First-principles data

We ran PET-OMAD-S+D3(BJ) (machine-learned potential) on C6H10N22O4 in P-1, No. 2 (external pressure of 3 GPa) and found that its lowest optical phonon frequency at Γ (imaginary shown as negative) is 21.84 cm-1.
When intermetallic Sr2IrRhZn4 in Amm2, No. 38 (+3.38% shear deformation between [001] and [100]) is calculated with DFT-PBEsol, the N(E) within ~0.2 eV of EF is 0.514 states/eV per atom, the strain energy is 1.134 meV per atom and the τ is 0.528 GPa.